## gas-phase dissociative ionization e⁻ + Au(CNMe) → Au + CNMe⁺ + 2 e⁻, CNMe: methyl isocyanide
PBE0-D3(BJ)//ωB97X-D3(BJ) results
remark: not checked against measurements
0 K thermochemical threshold energy: 12.24 eV

## electron-attachment-induced PF₃ loss from gas-phase Mo(PF₃)₄ giving Mo(PF₃)₃⁻
r²SCAN-D4//ωB97X-D3(BJ) results
remark: not checked against measurements
0 K thermochemical threshold energy: -0.21 eV

## gas-phase dissociative electron attachment e⁻ + GeMe3(OMe) → GeMe3 + OCH3⁻
PBE0-D3(BJ)//ωB97X-D3(BJ) results
remark: not checked against measurements
0 K thermochemical threshold energy: 2.42 eV

## electron-attachment-induced fragmentation of vapor-phase CH₂Br₂ into CH₂Br⁻ and neutral Br
r²SCAN-D4//ωB97X-D3(BJ) results
remark: not checked against measurements
0 K thermochemical threshold energy: 1.92 eV

## electron-attachment-induced fragmentation of vapor-phase RuFCl₃ into RuCl₃⁻ and neutral F
ωB97M-V//ωB97X-D3(BJ) results
remark: not checked against measurements; a ground state's spin is unsure
0 K thermochemical threshold energy: -0.63 eV

## the gas-phase dissociative ionization e⁻ + ZnH(OEt) → ZnH⁺ + OEt + 2 e⁻
ωB97M-V//ωB97X-D3(BJ) results
remark: not checked against measurements; a structure keeps a stray imaginary mode
0 K thermochemical threshold energy: 11.47 eV

## the gas-phase dissociative electron attachment e⁻ + SbH2(SiH3) → SbH2 + SiH3⁻
CCSD(T)//ωB97X-D3(BJ) results
remark: not checked against measurements
0 K thermochemical threshold energy: 1.03 eV

## gas-phase EI fragmentation ZrCl₃(NC₄H₈) + e⁻ → [ZrCl₂(NC₄H₈)]⁺ + Cl + 2e⁻, ligand: pyrrolidino
ωB97M-V//ωB97X-D3(BJ) results
remark: not checked against measurements
0 K thermochemical threshold energy: 11.71 eV

## gas-phase dissociative electron attachment e⁻ + 1,4-C6H4(NH2)2 → C6H7N2 (SMILES [NH]c1ccc(N)cc1) + H⁻, parent molecule: 1,4-diaminobenzene
r²SCAN-D4//ωB97X-D3(BJ) results
remark: not checked against measurements
0 K thermochemical threshold energy: 2.77 eV

## gas-phase dissociative ionization e⁻ + Hf(NMe2)(OH) → Hf(OH) + NMe2⁺ + 2 e⁻
r²SCAN-D4//ωB97X-D3(BJ) results
remark: not checked against measurements; a ground state's spin is unsure; the ion is taken intact, though it has a lower isomer
0 K thermochemical threshold energy: 12.24 eV

## gas-phase ion-pair formation e⁻ + Zn(OH)(Me-amd) → Zn(Me-amd)⁺ + OH⁻ + e⁻, Me-amd: N,N'-dimethylacetamidinato
PBE0-D3(BJ)//ωB97X-D3(BJ) results
remark: not checked against measurements
0 K thermochemical threshold energy: 9.09 eV

## the gas-phase dissociative electron attachment e⁻ + IrMeF2 → IrMeF⁻ (rearranged) + F
B2GP-PLYP-D3(BJ)//ωB97X-D3(BJ) results
remark: not checked against measurements; a ground state's spin is unsure
0 K thermochemical threshold energy: 1.97 eV

## gas-phase ion-pair formation e⁻ + AlMe(vinyl) → Al(vinyl)⁺ + CH3⁻ + e⁻
ωB97M-V//ωB97X-D3(BJ) results
remark: not checked against measurements
0 K thermochemical threshold energy: 9.50 eV

## dissociative electron ionisation of an isolated GaCl(OH)₂ molecule giving neutral Ga(OH)₂, Cl⁺ and 2 outgoing electrons
CCSD(T)//ωB97X-D3(BJ) results
remark: not checked against measurements
0 K thermochemical threshold energy: 17.22 eV

## gas-phase dissociative ionization e⁻ + MoCp2Me → MoCpMe + Cp⁺ + 2 e⁻
r²SCAN-D4//ωB97X-D3(BJ) results
remark: not checked against measurements
0 K thermochemical threshold energy: 12.18 eV

## gas-phase EI fragmentation C₂F₃Cl + e⁻ → [C₂F₃]⁺ + Cl + 2e⁻, parent molecule: chlorotrifluoroethylene
ωB97M-V//ωB97X-D3(BJ) results
remark: a ground state's spin is unsure
0 K thermochemical threshold energy: 14.10 eV

## electron-attachment-induced fragmentation of gaseous Ga(SH) into SH⁻ and a neutral gallium atom
B2GP-PLYP-D3(BJ)//ωB97X-D3(BJ) results
remark: not checked against measurements
0 K thermochemical threshold energy: 1.38 eV

## gas-phase dissociative ionization e⁻ + InCl2(NHtBu) → InCl2⁺ + NHtBu + 2 e⁻
ωB97M-V//ωB97X-D3(BJ) results
remark: not checked against measurements
0 K thermochemical threshold energy: 10.84 eV

## dissociative attachment process e + GeCl₃(O₂CH) → Cl⁻ + GeCl₂(O₂CH) in the gas phase
B2GP-PLYP-D3(BJ)//ωB97X-D3(BJ) results
remark: not checked against measurements
0 K thermochemical threshold energy: 0.27 eV

## the gas-phase dissociative ionization e⁻ + CH3CCl3 → CCl3CH2 + H⁺ + 2 e⁻, parent molecule: 1,1,1-trichloroethane
PBE0-D3(BJ)//ωB97X-D3(BJ) results
0 K thermochemical threshold energy: 17.86 eV

## the gas-phase dissociative ionization e⁻ + ZrF4(NHMe2) → ZrF4 + HNMe2⁺ + 2 e⁻
PBE0-D3(BJ)//ωB97X-D3(BJ) results
remark: not checked against measurements
0 K thermochemical threshold energy: 9.12 eV

## gas-phase ion-pair formation e⁻ + YCl2(NHMe) → YCl(NHMe)⁺ + Cl⁻ + e⁻
ωB97M-V//ωB97X-D3(BJ) results
remark: not checked against measurements
0 K thermochemical threshold energy: 7.73 eV

## the gas-phase dissociative electron attachment e⁻ + StBu → tBu⁻ + S, parent molecule: tert-butanethiyl radical
CCSD(T)//ωB97X-D3(BJ) results
remark: not checked against measurements
0 K thermochemical threshold energy: 2.95 eV

## the gas-phase dissociative electron attachment e⁻ + ZrCl3(NH2) → ZrCl3 + NH2⁻
r²SCAN-D4//ωB97X-D3(BJ) results
remark: not checked against measurements
0 K thermochemical threshold energy: 3.59 eV